Simulation summary

[MGGAC] GaInTe2 (I4/mcm, No. 140), (1 0 1) surface plane, slab thickness = 7.8 Å: ionization potential = 4.5 eV
[PBEsol+U] UBi2O6 (P-3m1), (11-20) surface, 3.9 Å film: ionization potential = 6.2 eV
[PBEsol] Pb3SnS2Se2 (P4/mmm), (110) surface, 8.9 Å film: ionization potential = 4.2 eV
[LDA] PdP2S6 (C2), sheet, 2 layers: ionization potential = 6.1 eV